When Ge3Te2S (space group P-3m1, no. 164) is calculated with the RPA on the bulk modulus (on r2SCAN's orbitals), the B_RPA is 59 GPa.